| Compound | System | Theory | Remark | Atomic s spin population ρs in the PAW sphere [electrons] | α minus β p-electron population in the atom's PAW sphere [electrons] | Local d spin magnetization in the PAW sphere [electrons] |
|---|---|---|---|---|---|---|
| amorphous InGaZnO₄ with a low mass density of 5.24 g cm⁻³ | Ga atom (neighbours O at 1.80 and 1.83 Å; H at 1.90 Å; nearest metal Zn at 2.83 Å; 1.9 Å from the defect) with the most spin in its sphere at an O vacancy holding one H (charge 0; as H on metal; the missing O was bonded to 2 Ga and 1 Zn; nearest metals Ga at 2.1 Å, Ga at 2.5 Å, Zn at 2.7 Å, Ga at 3.4 Å and In at 3.4 Å) | LAK on r2SCAN geometries | a learned potential made the glass; this form is never the stable one in HSE06 | 0.172 | 0.116 | 0.002 |
| amorphous mixed oxide of indium, gallium and zinc in the atomic proportions 2:1:1 | In atom (neighbours O at 2.09, 2.12, 2.18 and 2.24 Å; H at 2.09 Å; nearest metal Zn at 3.11 Å; 2.09 Å from the defect) at an O vacancy with one H 2.0 Å away (charge 0; as H on metal; the missing O was bonded to 2 In and 2 Zn; the metals nearest to the vacant site are In at 2.1 Å, In at 2.2 Å, Zn at 2.2 Å, Zn at 2.4 Å and Zn at 3.4 Å) | HSE06 on r2SCAN geometries | a learned potential made the glass; it may ionize in a larger cell; this form is never the stable one in HSE06 | 0.022 | 0.023 | 0.007 |